Computed values

CrSi2-type tantalum digermanide; DFT-PBEsol; density of states N(E) averaged over approximately EF ± 0.4 eV 0.322 states/eV per atom
(11-20) BaSrPtZn surface (R3m), 4.4 Å film; DFT-r2SCAN; work function Φ 2.52 eV
Sr2ZnHg2Al (P-6m2); AM05; atomic volume 25.6 Å³/atom
Ta5Ti3C8 (R3m); DFT-r2SCAN; ΔEf -0.88 eV/atom
TaCo2Al (Fm-3m), Zn substituting for Co, 1 in 16; MS-PBEl (remark: doubtful: it includes the strain energy of another functional's geometry); ΔE_sub 1.61 eV
VMnRuZn (F-43m); DFT-r2SCAN (remark: doubtful); density of states N(E) averaged over approximately EF ± 0.2 eV 0.650 states/eV per atom; average vF 2.944 10⁵ m/s; spin polarization near the Fermi level -48.34 %; maximum local spin moment 3.342 Bohr magnetons
Zr2Pd4ZnAl (P-3m1), neutral Zn vacancy, 72-atom cell, from the pure elements; DFT-PBEsol; energy of formation 1.62 eV
Ti4Rh4AsP3 (P-43m); PET-OMAD-S (machine-learned potential); vt (polycrystal) 3.022 km/s; Debye temperature derived from elastic moduli 403.8 K
VWMoRu (F-43m), (110) surface, 6.5 Å film; DFT-HSE06 (remark: doubtful: it includes the strain energy of another functional's geometry); surface energy per unit area 3.11 J/m^2
Y4ZnGa3 (Imm2), (010) surface, 8.6 Å film; DFT-PBEsol; surface energy per unit area 1.37 J/m^2
stannite-type Cu2CdSiTe4, point defect Sb_Cd, 1 in 4; DFT-HSE06 (remark: doubtful); total spin moment ms of the cell 0.245 Bohr magnetons; maximum local spin moment 0.071 Bohr magnetons
RbTlIn2Cl4 (P2/m); DFT-r2SCAN; Debye temperature derived from elastic moduli 127.0 K